With HSE, we obtain for Au2CdSiS2Se2 (C2) a speed of sound (shear waves, polycrystal) of 1.270 km/s and a Debye characteristic temperature from elastic data of 147.6 K.

With PET-OMat-S (machine-learned potential), we obtain for HfMoPdTi (#99) (remark: without LO-TO splitting) a maximum zone-center phonon frequency (no LO-TO splitting) of 262 cm^-1.

With HSE, we obtain for BaCaCdP2 (#36) (remark: doubtful: it includes the strain energy of another functional's geometry) a heat of formation of -1.04 eV atom⁻¹.

With DFT-LDA, we obtain for AsSb2SeY4 (#74) (Imma ordering, 46% unlike pairs) (remark: doubtful: it includes the strain energy of another functional's geometry) a heat of formation of -1.52 eV atom⁻¹.